Simulation summary

compound; symmetry; theory; hole effective mass (harmonic mean over directions) [m_0]
monoclinic ordered Mg₀.₂₅Zn₀.₇₅Te; Pm; DFT (PBE); 0.243